{"formula": "zinc-blende GaAs", "sg": "F-43m", "case": "Sn on Ga's site", "xc": "r²SCAN", "QTAIM charge of the Sn atom with the defect in the +1 charge state [e]": 0.86}
{"formula": "ZrO2", "sg": "P42/nmc", "case": "Sn on Zr's site", "xc": "r²SCAN", "QTAIM charge of the Sn atom with the defect in the 0 charge state [e]": 2.56, "QTAIM charge of the Sn atom with the defect in the -2 charge state [e]": 1.59}
{"formula": "zinc-blende CdS", "case": "Sn incorporated on the Cd sublattice (SnCd)", "xc": "r²SCAN", "remark": "this charge state isn't settled", "QTAIM charge of the Sn atom with the defect in the +2 charge state [e]": 1.65, "QTAIM charge of the Sn atom with the defect in the 0 charge state [e]": 1.07}
{"formula": "cubic BAs", "case": "Sn incorporated on the As sublattice (SnAs)", "xc": "r²SCAN", "QTAIM charge of the Sn atom with the defect in the 0 charge state [e]": 0.75, "QTAIM charge of the Sn atom with the defect in the -1 charge state [e]": 0.73}